Simulation summary

1. Zr₃S₂Se₄ (C2/m), 2D form, layer count 1: SevenNet-0+D3(BJ) (machine-learned potential) heat of formation -1.32 eV atom⁻¹
2. TiSnSe₄ (C2/m), 2D form, layer count 1: TM (remark: doubtful: it includes the strain energy of another functional's geometry) heat of formation -0.69 eV atom⁻¹
3. Sc₂SiSe (R3̄m): vdW-DF2 (remark: doubtful: it includes the strain energy of another functional's geometry) heat of formation -1.15 eV atom⁻¹
4. W3RuIr2 (P4/mmm): LDA (remark: doubtful: it includes the strain energy of another functional's geometry) heat of formation -0.17 eV atom⁻¹
5. PrCo₂Si₂ (I4/mmm): PBEsol heat of formation -0.80 eV atom⁻¹
6. BaCdS₂ (Pnma): r2SCAN (remark: doubtful: it includes the strain energy of another functional's geometry) heat of formation -1.61 eV atom⁻¹
7. AgIn₂AsSe₂ (I4̄m2): r2SCAN+D3(BJ)-ATM heat of formation -0.46 eV atom⁻¹
8. In₅AlAs₂P₂Sb₂ (Pm): r2SCAN+rVV10 (remark: doubtful: it includes the strain energy of another functional's geometry) heat of formation -0.29 eV atom⁻¹
9. Li₂ZnSiS₄ (I4̄): r2SCAN heat of formation -1.19 eV atom⁻¹
10. ZrMoO₅ (C2/c): WC (remark: doubtful: it includes the strain energy of another functional's geometry) heat of formation -2.56 eV atom⁻¹
11. TiW₂CrN₂ (P4mm): GAM (remark: doubtful: it includes the strain energy of another functional's geometry) heat of formation -0.13 eV atom⁻¹
12. V3AsN (Cmcm): PBEsol heat of formation -0.88 eV atom⁻¹
13. PtNi3 (I4/mmm): SOGGA (remark: doubtful: it includes the strain energy of another functional's geometry) heat of formation -0.06 eV atom⁻¹
14. Ti₄PtZn (P4/mmm): r2SCAN+SOC heat of formation -0.47 eV atom⁻¹
15. Ti5Ru4Ga (P4/mmm): r2SCAN heat of formation -0.75 eV atom⁻¹
16. CsPbBr₃ (Cmcm): r2SCAN heat of formation -1.61 eV atom⁻¹
17. Cs3RbPd2H4 (Amm2): r2SCAN heat of formation -0.30 eV atom⁻¹
18. ordered CsAuI₀.₇₅Br₂.₂₅ (Amm2): PBEsol heat of formation -1.00 eV atom⁻¹
19. AuCuSn₂ (P3̄m1): PBEsol heat of formation -0.15 eV atom⁻¹
20. Sc₈Pd₄AgHgIn₂ (P2/m): HSE06 (remark: doubtful: it includes the strain energy of another functional's geometry) heat of formation -0.72 eV atom⁻¹
21. Mg3LaY2Ag3 (Amm2): WC (remark: doubtful: it includes the strain energy of another functional's geometry) heat of formation -0.29 eV atom⁻¹
22. Co₂Cu₅ (R3̄m): MACE-MPA-0 (machine-learned potential) heat of formation 0.03 eV atom⁻¹
23. Zr₂AgZn₆ (P6/mmm): vdW-DF3-opt2 (remark: doubtful: it includes the strain energy of another functional's geometry) heat of formation -0.21 eV atom⁻¹
24. Ag₇Al₃ (Pmm2): HSE06 (remark: doubtful: it includes the strain energy of another functional's geometry) heat of formation -0.02 eV atom⁻¹
25. AgTlGeF6 (P312): PBEsol heat of formation -2.01 eV atom⁻¹
26. Li4Ba2AsP3 (Amm2): PET-OMAD-S (machine-learned potential) heat of formation -0.88 eV atom⁻¹
27. MgCu₂Se₂ (R3̄m): rev-vdW-DF2 (remark: doubtful: it includes the strain energy of another functional's geometry) heat of formation -0.46 eV atom⁻¹
28. KAuC₂ (P4/mmm): optB88-vdW (remark: doubtful: it includes the strain energy of another functional's geometry) heat of formation 0.07 eV atom⁻¹
29. Ti₄CuTe₈ (F4̄3m): AM05 (remark: doubtful: it includes the strain energy of another functional's geometry) heat of formation -0.58 eV atom⁻¹
30. ordered TlOCl₀.₅Br₀.₅ (Pmm2), 2D form, layer count 1: rVV10 heat of formation -0.74 eV atom⁻¹
31. NbSe₅ (Cmcm): BEEF-vdW (remark: doubtful: it includes the strain energy of another functional's geometry) heat of formation -0.38 eV atom⁻¹
32. HfPd₅Cu₂ (I4/mmm): r2SCAN heat of formation -0.52 eV atom⁻¹